{"formula": "Ag3 Ge4 In1 Sr2", "sg": "P-4m2", "xc": "r2SCAN", "lightness (L*)": 74, "CIELAB a*": -1, "b*": -1, "C*ab": 2}
{"formula": "Ba5 La1 O6", "sg": "C2/m", "xc": "r2SCAN", "lightness (L*)": 26, "CIELAB a*": -5, "b*": -15, "C*ab": 15}
{"formula": "Ba1 In4 Pd1", "sg": "Pmma", "xc": "r2SCAN", "lightness (L*)": 85, "CIELAB a*": -1, "b*": 0.00, "C*ab": 1}
{"formula": "Mg3 Rh3 Zr1", "sg": "Cmmm", "xc": "r2SCAN", "lightness (L*)": 77, "CIELAB a*": 2, "b*": 3, "C*ab": 3}
{"formula": "Pd1 Y1 Zn1", "sg": "P-62m", "xc": "r2SCAN", "lightness (L*)": 77, "CIELAB a*": 3, "b*": 4, "C*ab": 5}
{"formula": "Er5 Ni2 Te2", "sg": "Cmcm", "xc": "r2SCAN", "lightness (L*)": 70, "CIELAB a*": -3, "b*": 4, "C*ab": 5}
{"formula": "Ba2 Pt1 Rh1", "sg": "R3m", "xc": "r2SCAN+rVV10", "lightness (L*)": 71, "CIELAB a*": 0.00, "b*": 0.00, "C*ab": 0.00}
{"formula": "SrRhZn", "sg": "P4/nmm", "xc": "r2SCAN", "lightness (L*)": 74, "CIELAB a*": -7, "b*": -3, "C*ab": 7}
{"formula": "Hf2Pt2Sn", "sg": "P4/mbm", "xc": "r2SCAN", "lightness (L*)": 79, "CIELAB a*": 1, "b*": 0.00, "C*ab": 1}
{"formula": "Ga5 Rh6 Sn1", "sg": "Cmmm", "xc": "r2SCAN", "lightness (L*)": 74, "CIELAB a*": 0.00, "b*": 0.00, "C*ab": 0.00}
{"formula": "Ge4 Pd6 Y1", "sg": "P-6m2", "xc": "r2SCAN", "lightness (L*)": 78, "CIELAB a*": -5, "b*": 3, "C*ab": 6}
{"formula": "Ag1 Rh5 Zn6", "sg": "Immm", "xc": "r2SCAN", "lightness (L*)": 79, "CIELAB a*": -1, "b*": 2, "C*ab": 3}